We ran r²SCAN on UCdO4 (Cmmm, no. 65) (+1.6% uniaxial strain along [001]) (remark: without LO-TO splitting) and found that its highest Γ-point phonon frequency is 721 cm-1.

We ran PET-OMAD-S (machine-learned potential) on PbCdSn2Te4 (P2/m) (remark: without LO-TO splitting) and found that its highest Γ-point phonon frequency is 119 cm-1.

When CuCaAlSe3 (Cm, no. 8) is calculated with SevenNet-l3i5 (machine-learned potential) (remark: without LO-TO splitting), the highest Γ-point phonon frequency is 358 cm-1.

When Ta3WSe6 (R3, no. 146) is calculated with PET-OMAD-S (machine-learned potential) (remark: without LO-TO splitting), the highest Γ-point phonon frequency is 283 cm-1.

We ran PET-OMAD-S (machine-learned potential) on Ti5Ga3 (Cmmm, no. 65) (remark: without LO-TO splitting) and found that its highest Γ-point phonon frequency is 287 cm-1.

When Hf2MoTiO8 (C222, no. 21) is calculated with PET-OMat-S (machine-learned potential) (remark: without LO-TO splitting), the highest Γ-point phonon frequency is 810 cm-1.

When MoIr3Si5 (P3m1, no. 156) is calculated with HSE (remark: without LO-TO splitting), the highest Γ-point phonon frequency is 388 cm-1.

When HgMgTe2 (P3m1, no. 156) is calculated with PET-OMat-S (machine-learned potential) (remark: without LO-TO splitting), the highest Γ-point phonon frequency is 232 cm-1.